At the LDA level, L12-ordered Fe3Pt shows a density of states within about 0.4 eV of the Fermi level of 1.397 states/eV per atom, a spin polarisation near the Fermi level of -25.73 % and a largest spin moment on one atom of 2.607 μB. In experiments on Fe3Pt (Pm-3m), the ordered moment is 2.7 μB (Cu3Au type, for Fe, 4.2 K, atomically ordered).

According to HSE06, AuPd2 [Fm-3m, no. 225] has a density of states within about 0.4 eV of the Fermi level of 1.214 states/eV per atom and a highest zone-centre vibration of the computed cell of 187.2 cm⁻¹.

At the rSCAN level, MoRuCoSi3 [Pmm2] shows a density of states within about 0.4 eV of the Fermi level of 0.432 states/eV per atom.

At the PBEsol level, Co2Si3Ge [Pn-3m, no. 224] (remark: doubtful) shows a density of states within about 0.4 eV of the Fermi level of 0.351 states/eV per atom.

According to HSE06, Ca2Ru2GaSi [P4mm, no. 99] has a density of states within about 0.4 eV of the Fermi level of 0.305 states/eV per atom and a highest zone-centre vibration of the computed cell of 390.8 cm⁻¹.

According to WC, Rh3MgIn2 [P-3m1, no. 164] has a density of states within about 0.4 eV of the Fermi level of 0.268 states/eV per atom.

According to PBEsol, IrO2 [Pa-3, no. 205] has a density of states within about 0.4 eV of the Fermi level of 0.615 states/eV per atom, a shear modulus (Hill average) of 152.0 GPa, a Young's modulus (Hill average) of 395.1 GPa, an elastic constant C11 of 497.4 GPa, an elastic constant C12 of 244.5 GPa and an elastic constant C44 of 171.8 GPa.

According to MS-B86bl, ZrTiNi4Si4 [Cmmm] has a density of states within about 0.4 eV of the Fermi level of 0.643 states/eV per atom and an energy of mixing from ZrNi2Si2 and TiNi2Si2 in the I4/mmm structure of 9.171 meV/atom.

According to TASK, CuSnO3 [Pnma] has a density of states within about 0.4 eV of the Fermi level of 0.358 states/eV per atom, a spin polarisation near the Fermi level of -95.64 % and a largest spin moment on one atom of 0.665 μB.

According to LDA, Zr2S [P-3m1, no. 164] has a density of states within about 0.4 eV of the Fermi level of 0.558 states/eV per atom.

At the HSE06 level, ZrNbPd2Ga2 [Pm] shows a density of states within about 0.4 eV of the Fermi level of 0.394 states/eV per atom and an energy of mixing from NbPdGa and ZrPdGa in the I4mm structure of 7.225 meV/atom.

At the r2SCAN level, Cu4InAu3Sn4 [I-42m, no. 121] shows a density of states within about 0.4 eV of the Fermi level of 0.336 states/eV per atom and a highest zone-centre vibration of the computed cell of 199.8 cm⁻¹.

At the HISS+SOC level, LaPdZnGa2 [F222, no. 22] shows a density of states within about 0.4 eV of the Fermi level of 0.466 states/eV per atom.

According to LDA, Y6C2NO3 [C2/m] (at 2 GPa) has a density of states within about 0.4 eV of the Fermi level of 0.138 states/eV per atom.

According to MS-B86bl, Fe6IrRh2Au3 [C2/m, no. 12] has a density of states within about 0.4 eV of the Fermi level of 0.652 states/eV per atom, a spin polarisation near the Fermi level of -41.10 % and a largest spin moment on one atom of 3.169 μB.

According to AM05, Ca5NbO6 [C2/m, no. 12] (remark: doubtful: a missing or small moment may come from starting with too little spin, or none) has a density of states within about 0.4 eV of the Fermi level of 0.478 states/eV per atom.